Computed values

[r2SCAN+rVV10] Ag2 S1 Se1 Sr1 [I4cm, No. 108]: energy above the ground-state hull = 126 meV atom⁻¹, cohesive energy Ec = 3.76 eV per atom, crystal density = 5.47 g/cm3
[DFT-r2SCAN] H4 N1 O7 P2 Yb1 [P2₁/c, No. 14]: energy above the ground-state hull = 0.0 meV atom⁻¹, cohesive energy Ec = 4.87 eV per atom, crystal density = 3.53 g/cm3, ΔHf (incl. SOC) = -2.029 eV per atom
[DFT-r2SCAN] Al3 Mg2 Pd1 [P6₃/mmc, No. 194]: unscreened free-electron (Drude) plasma energy = 5.34 eV, minimum unscreened plasma energy over polarizations = 4.97 eV, energy of the lowest plasmon mode = 15.31 eV, quasi-static Q_LSPR (−ε1/ε2) at 633 nm = 0.40, opaque-surface solar absorptance α_sol = 32 %, visible light transmission (VLT) through a 10 nm film = 15 %
[r2SCAN+rVV10] Ge1 Rb1 S3 Tl1 [C2/m, No. 12]: atomic volume = 28 Å^3/atom
[r2SCAN shifted to the HSE06 gap] Be2 K2 O5 Rb4 [C2/m, No. 12]: static index of refraction (electronic only) = 1.68, high-frequency dielectric constant = 2.81, refractive index n (λ = 589 nm) = 1.70, long-wavelength birefringence = 0.005, Δn at 589 nm = 0.003, reciprocal dispersive power = 32
[DFT-r2SCAN] Au1 Zn3 Zr3 [Imm2, No. 44]: magnetization = 0.13 T, degree of spin polarisation at the Fermi energy = -11 %
[DFT-r2SCAN] Hf1 Ni8 Sc3 [R3m, No. 160]: L* value = 84, CIELAB a* (+ red, − green) = 3, color parameter b* = 7, CIELAB chroma C* = 7
[r2SCAN+U] Ba2 Mn3 O8 [C2/m, No. 12]: Bader partial charge averaged over Ba sites = 1.61 e, Bader partial charge averaged over Mn sites = 1.99 e, Bader partial charge averaged over O sites = -1.15 e